DFT results

[RPBE on r2SCAN+rVV10 geometries] one Al atom on a free-standing h-BN sheet, one layer thick, with a 21.8° grain boundary built from 5-7 dislocation cores with N-N bonds (remark: not checked against measurements; a trap on the path costs more to leave; from below, a trap on the path costs more to leave; the highest hop lies on one face, not in the crossing): barrier to pass through the sheet from where it lands (from above) = 0.34 eV, barrier to pass through the sheet from where it lands (from below) = 0.49 eV
[HSE06+rVV10 on r2SCAN+rVV10 geometries] Sn adatom on free-standing h-BN monolayer containing a four-atom nanopore (one N and its three nearest neighbours) with one H attached to each of its 6 rim atoms (remark: not checked against measurements; assumes that the spin changes freely): barrier to pass through the sheet from where it lands = 1.81 eV